Simulation summary

Crystal & Case & Method & Remark & Result \\
\hline
gaseous Ru(CO)4(CNMe) & name: tetracarbonyl(methyl isocyanide)ruthenium & G0W0@ωB97X-D3(BJ)//ωB97X-D3(BJ) & not checked against measurements & EB of occupied level 13 (numbered from the HOMO, degenerate levels grouped) 19.0 eV; EB of occupied level 14 (numbered from the HOMO, degenerate levels grouped) 25.6 eV; EB of occupied level 15 (numbered from the HOMO, degenerate levels grouped) 30.6 eV; EB of occupied level 16 (numbered from the HOMO, degenerate levels grouped) 34.2 eV \\
gaseous Zr(MeCp)2Me & name: methylbis(methylcyclopentadienyl)zirconium & G0W0@ωB97X-D3(BJ)//ωB97X-D3(BJ) & not checked against measurements & EB of occupied level 13 (numbered from the HOMO, degenerate levels grouped) 16.6 eV; EB of occupied level 14 (numbered from the HOMO, degenerate levels grouped) 17.6 eV; EB of occupied level 15 (numbered from the HOMO, degenerate levels grouped) 18.0 eV; EB of occupied level 16 (numbered from the HOMO, degenerate levels grouped) 20.4 eV; EB of occupied level 17 (numbered from the HOMO, degenerate levels grouped) 21.3 eV; EB of occupied level 18 (numbered from the HOMO, degenerate levels grouped) 22.3 eV \\